| formula | system | functional | remark | result |
|---|---|---|---|---|
| atomistic model 3 of SiO$_{2}$ on the (001) surface of silicon | Si atom (bonded to 1 O at 1.64 Å and 3 Si at 2.32 to 2.35 Å; 3.0 Å from the defect's centre; 2.4 Å into the Si from the interface) at a regular Si-Si bond with added H (charge 0; spin moment 1 μB; 0.5 Å into the Si from the interface) in a stack | PBEsol ΔSCF on HSE06 geometries | atoms' shifts narrowly missed their lab check; one small model of the interface; the passivant doesn't stay bonded at the defect; the named bond stays whole, and another breaks; the frozen core made Si's shifts 12% too large in test molecules | initial-state part of the Si 2p shift (relative to the mean line inside the Si without the defect) 0.11 eV; final-state (screening) part of the Si 2p shift (relative to the mean line inside the Si without the defect) 0.37 eV |
| grain boundary diffusion of In along the Σ5 (310)[001] symmetric tilt grain boundary in fcc Cu | - | RPBE | the same calculation in r2SCAN missed its lab check | segregation energy from its most stable site in bulk Cu (negative if bound) -0.89 eV |